Computed values

r²SCAN run on AgAlSiO₄ in I4̄, tetragonal, boron incorporated on the silicon sublattice, 1 out of 5 finished: cell spin magnetic moment = 1 Bohr magnetons, maximum atom-resolved spin moment = 0.137 Bohr magnetons
MACE-MPA-0 (machine-learned potential) run on ThIrAl in P31m, trigonal, nickel incorporated on the iridium sublattice (next to 3 Al and 6 Th), 1 out of 9 finished: energy of substitution = 1.11 eV
EAM (force field) run on Ti7Ni3 in P63mc (remark: without LO-TO splitting) finished: maximum zone-center phonon frequency (no LO-TO splitting) = 338 cm-1
SevenNet-0 (machine-learned potential) run on V5MnRu4 in P4/mmm finished: G_VRH = 53.93 GPa, Hill-averaged Young's modulus = 150.1 GPa, elastic stiffness constant C11 = 290.7 GPa, elastic stiffness constant C12 = 203.8 GPa, elastic stiffness constant C13 = 203.5 GPa, elastic stiffness constant C33 = 272.7 GPa
r2SCAN+rVV10 run on Pb₃GeSe₄ in C2/m, monoclinic finished: G_VRH = 12.18 GPa, Hill-averaged Young's modulus = 31.33 GPa, Poisson's ratio νH in the Hill approximation = 0.287
AM05 run on KDP-type H₆AsNO₄, tungsten incorporated on the arsenic sublattice, 1 out of 4 (remark: doubtful: the cell's symmetry or starting geometry may have kept it from a lower structure) finished: maximum atom-resolved spin moment = 0.000 Bohr magnetons
PET-OMAD-S (machine-learned potential) run on RhAgAuZn₃ in I4/mmm, tetragonal finished: aggregate shear-wave velocity VS = 1.886 km/s, Debye temperature (elastic) = 259.4 K
r²SCAN run on beta-Si₃N₄, palladium incorporated on the silicon sublattice, 1 out of 18 finished: cell spin magnetic moment = 2 Bohr magnetons, maximum atom-resolved spin moment = 0.698 Bohr magnetons
vdW-DF run on Ni₄CuSn (110) surface in C2/m, monoclinic, thickness t = 13.0 Å (remark: doubtful: it includes the strain energy of another functional's geometry) finished: surface energy σ = 1.87 J/m^2
r²SCAN run on Ga₈P₅As₃ in P1, triclinic, antimony incorporated on the arsenic sublattice (site 3 of 3), 1 out of 6 finished: energy of substitution = 0.82 eV
r²SCAN run on YSi2, (110) film, about 8 Å thick finished: workfunction = 3.84 eV
r²SCAN run on Sc₄RhPd₂In in R3̄m, rhombohedral, lithium incorporated on the palladium sublattice, 1 out of 8 finished: DOS within ~0.4 eV of EF = 0.593 states/eV per atom